Simulation summary

We ran DFT-r2SCAN on ordered TiIn$_{0.8}$Ga$_{0.2}$ [P4/mmm] (+1.5% strain applied along the [110] axis) and found that its mean ε$_{trans}$ is -0.459 %.
When Ba$_2$Mg$_4$GaSn$_3$ [P$\bar{4}$m2] (+0.5% strain applied along the [001] axis) is calculated with DFT-r2SCAN, the mean ε$_{trans}$ is -0.160 %.
When Y$_2$Co$_6$Al$_3$B [P$\bar{6}$m2] (-3% strain applied along the [0001] axis) is calculated with DFT-PBEsol, the mean ε$_{trans}$ is 1.246 %.
When Ba$_4$Hf$_3$O$_{10}$ [I4/mmm] (-2% strain applied along the [001] axis) is calculated with DFT-HSE06, the mean ε$_{trans}$ is 0.441 %.
When IrPtNi$_2$Al$_4$ [I4mm] (-1.5% strain applied along the [110] axis) is calculated with DFT-r2SCAN, the mean ε$_{trans}$ is 0.642 %.
When MgGa2HfO6 [R3] (+1.5% uniaxial strain along [0001]) is calculated with DFT-HSE06, the mean ε$_{trans}$ is -0.320 %.
We ran DFT-r2SCAN on hexagonal WC [P-6m2] (-1.5% uniaxial strain along [11-20]) and found that its mean ε$_{trans}$ is 0.314 %.
When BaMgZn$_2$ [R3m] (-1% strain applied along the [0001] axis) is calculated with DFT-r2SCAN, the mean ε$_{trans}$ is 0.145 %.
When Mo2V2STe7 [P3m1] (+0.5% uniaxial strain along [0001]) is calculated with rev-vdW-DF2, the mean ε$_{trans}$ is -0.049 %.
When CrIr$_3$ [P6$_3$/mmc] (+0.75% strain applied along the [0001] axis) is calculated with DFT-PBEsol, the mean ε$_{trans}$ is -0.166 %.
When wurtzite CdO (-2% strain applied along the [11$\bar{2}$0] axis) is calculated with DFT-PBEsol, the mean ε$_{trans}$ is 0.911 %.
When Ti$_3$W$_3$Al$_2$C$_4$ [P3m1] (+0.8% strain applied along the [0001] axis) is calculated with DFT-r2SCAN, the mean ε$_{trans}$ is -0.195 %.